Calculated properties

Formula & Space group & Case & Theory & Result \\
\hline
Y$_{4}$AsO$_{4}$Cl & #10 & +0.5% uniaxial strain along [010] & PW91 & theoretical smallest direct gap 1.333 eV \\
LaYAl$_{2}$O$_{6}$ & #121 & +1% uniaxial strain along [001] & PBEsol & mean transverse strain -0.304 % \\
Al6PN5 & P31m & - & PBEsol & elastic constant C33 316.6 GPa; elastic constant C44 86.90 GPa; Poisson's ratio (Hill average) 0.264; longitudinal speed of sound in a polycrystal 9.817 km/s; transverse speed of sound in a polycrystal 5.557 km/s; elastic Debye temperature 809.9 K \\
Zr$_{4}$GeP$_{7}$ & #6 & - & PET-MAD-S 1.6 (machine-learned potential) & shear modulus (Hill average) 75.80 GPa; Young's modulus (Hill average) 188.3 GPa; Poisson's ratio (Hill average) 0.242; longitudinal speed of sound in a polycrystal 6.485 km/s; transverse speed of sound in a polycrystal 3.784 km/s; elastic Debye temperature 485.0 K \\